At the r2SCAN level, SrScCl5 (P2_1/c) shows a formation energy from the elements of -2.6 eV atom⁻¹.